First-principles data

According to DFT (r2SCAN), AgYOS in P4/nmm has a high-frequency dielectric constant of 6.28.
According to DFT (r2SCAN), CsSb2F7 in C2 has a total magnetic moment per atom of 0.00 Bohr magnetons per atom.
At the DFT (r2SCAN) level, Rh2BeSi in Fm-3m shows a spin polarization of the current (negative for minority spin) of 0.0 %, a ħω_p (minimum over directions) of 5.30 eV, a largest plasma energy ħω_p along any direction of 5.30 eV, a resistivity–mean free path product of 15.4 10⁻¹⁶ Ω m², a best-axis ρλ product of 15.4 10⁻¹⁶ Ω m² and a worst-axis ρλ product of 15.4 10⁻¹⁶ Ω m².
At the DFT-PBEsol level, LiBeSi in #129 shows a mean atomic volume of 13.2 Å3/atom.
According to r²SCAN with the coupling to phonons, Mo2IrB2 in #71 has a r2SCAN Sommerfeld coefficient of 8.47 mJ/(mol K²).
At the HSE06+D3 level, HgH2PO4 in #2 shows a theoretical smallest valence-to-conduction band separation at the same k-point of 4.58 eV, a density of 4.84 g/cm³ and a ΔE vs. competing phases of 12 meV per atom. Measurements on HgH2PO4 (P21/c) find a density of 4.7 g/cm³ (single crystal).
At the phonons alone in r²SCAN, at 300 K level, AcNiSi3 in I4mm shows an electron λ_mfp (300 K, r2SCAN) of 14.5 nm.
According to DFT-PBE, Sc3ReC4 in Immm has a total magnetic moment per atom of 0.00 Bohr magnetons per atom.
At the Boltzmann equation in r²SCAN level, KLiWO4 in #9 (temperature: 300) shows a r2SCAN average phonon linewidth-to-frequency ratio at 300 K of 20.9 %.
At the DFT (r2SCAN) level, RbLi2AsS4 in #121 shows a conduction-band density of states effective mass of 0.67 m_e, a minimum directional electron effective mass of 0.57 m_e, an electron effective mass in the heaviest direction of 0.75 m_e, a vertical energy gap from the conduction band edge to the next band up of 2.26 eV, a hole DOS mass of 4.97 m_e and a hole effective mass in the lightest direction of 2.53 m_e.
At the DFT (r2SCAN) level, BaTaO2N in #99 shows a mean atomic volume of 14.3 Å3/atom.
At the DFT (r2SCAN) level, KNi2In9 in P6/mmm shows a total magnetic moment per atom of 0.00 Bohr magnetons per atom.
According to hybrid DFT (HSE06), ThGeO4 in #141 has a theoretical smallest valence-to-conduction band separation at the same k-point of 5.99 eV.
At the DFT (r2SCAN) level, LuReSi in #62 shows a total magnetic moment per atom of 0.00 Bohr magnetons per atom.
According to DFT (r2SCAN), Na5Ir2(HF2)F10 in #5 (no spin) has a density of 4.64 g/cm³ and a cohesive energy of 3.90 eV atom⁻¹.
At the DFT (r2SCAN) level, LiAl(CN2)2 in #60 shows a total magnetic moment per atom of 0.00 Bohr magnetons per atom.
According to r²SCAN+D3, BaGaSiH in P-3m1 has a density of 4.78 g/cm³ and a ΔE vs. competing phases of 12 meV per atom.
At the DFT (r2SCAN) level, NiHgIn4 in #65 (no spin) shows a formation enthalpy of -0.06 eV atom⁻¹.
At the r²SCAN+rVV10 level, LiSbS2 in #92 shows a conduction-band density of states effective mass of 0.92 m_e, a minimum directional electron effective mass of 0.26 m_e, an electron effective mass in the heaviest direction of 2.29 m_e, a vertical energy gap from the conduction band edge to the next band up of 0.00 eV, a hole DOS mass of 0.52 m_e and a hole effective mass in the lightest direction of 0.12 m_e.
At the r²SCAN+rVV10 level, YOs2Si2 in #139 shows a bandwidth of hyperbolic dispersion of 0.00 eV, a chroma in the L*a*b* color space of 2, a perceptual lightness L* of 67, a redness (a*) of 2, a CIELAB yellow-blue coordinate b* of 1 and a lowest of the three principal plasma energies of 4.43 eV.
At the DFT (r2SCAN) level, CuAl3P2S2 in Pmn21 shows a total magnetic moment per atom of 0.00 Bohr magnetons per atom.
According to DFT (r2SCAN), Th3Pt4 in #148 has a density of 15.41 g/cm³, a ΔE vs. competing phases of 9 meV per atom, a cohesive energy of 7.10 eV atom⁻¹ and an electronic DOS g(E_F) of 0.61 per eV per atom.
According to r²SCAN+rVV10, Zr2O3(C4O4) in #65 (remark: without LO-TO splitting) has a maximum zone-center phonon frequency (no LO-TO splitting) of 1833 cm-1.
At the r²SCAN, of the electrons alone, at long wavelengths level, Rb2Te5 in #12 shows a refractive index anisotropy (Δn) of 1.244 and a n of 3.438.